Computed values

BP (F-43m), O on P's site at the coherent twin boundary on (111), a rotation twin, charge +1; r2SCAN meta-GGA (remark: not checked against measurements); dopant segregation energy at the site closest to the fault plane, taken from the side of the polar fault with the lower dopant energy, negative values meaning segregation is favored 0.070 eV; minimum segregation energy over sites near the planar fault, for the side of the polar fault on which the defect has the lower energy, negative if bound to the fault 0.005 eV
wurtzite AlN, Li_Al–Hf_Al, charge +1, spin 1, about Cs symmetry, nucleus: Li with 4 N at 1.93 to 2.14 Å, part of the defect, 2.14 Å from the atom with the most spin; PBEsol on HSE06 geometries; ⁷Li isotropic hyperfine coupling constant -1.19 MHz; lithium-7 axial hyperfine parameter (A∥ − a_iso)/2 -1.45 MHz; e²qQ/h for ⁷Li 0.22 MHz; Voronoi spin population of the atom 0.070 electrons
elementary step SiHC(CH3)(NCH3)2* + * → SiC(CH3)(NCH3)2* + H* on Co(0001); RPBE//rev-vdW-DF2 (remark: not checked against measurements); ΔE_rxn (species adsorbed separately) -0.78 eV
van der Waals bilayer of MoSSe in AbA BcB registry with the S sides of its two S-Mo-Se layers facing each other, under +2% biaxial strain, stacking listed bottom to top, anions in uppercase; HSE06 on r²SCAN+rVV10 geometries (remark: not checked against measurements); E_VBM(Γ) − E_vac (top side) -5.028 eV; fraction of the VBM state localized on layer 1 from the bottom 47 %; fraction of the VBM state localized on layer 2 from the bottom 53 %; E_C(K) − E_vac,top -4.050 eV; layer-resolved CBM weight (layer 1, numbered bottom to top) 100 %; layer-resolved CBM weight (layer 2, numbered bottom to top) 0.00 %